Calculated properties

vdW-DF-cx run on gold tin antimonide Au2SnSb in R3m, #160 (remark: doubtful: it includes the strain energy of another functional's geometry) finished: E_f = 0.08 eV/atom
optB88-vdW run on Cd2HgSSe2 in P3m1, #156, point defect Te_Se (next to 1 Cd and 3 Hg), 1 in every 8 substituted (remark: doubtful: it includes the strain energy of another functional's geometry) finished: substitutional energy = 0.31 eV
DFT (PBEsol) run on barium bismuth telluride Ba8Bi5Te in I-4, #82 finished: near-Fermi-level density of states (DOS, window half-width ≈ 0.4 eV) = 0.681 states/eV per atom
r2SCAN meta-GGA run on Nb-Rh-Co compound NbRhCo4 in F-43m, #216, point defect Zn_Co, 1 in every 16 substituted finished: near-Fermi-level density of states (DOS, window half-width ≈ 0.4 eV) = 0.936 states/eV per atom, degree of spin polarisation around E_F = -56.35 %, total magnetic moment per cell = 26.31 Bohr magnetons, maximum spin magnetic moment on a single atom = 1.921 Bohr magnetons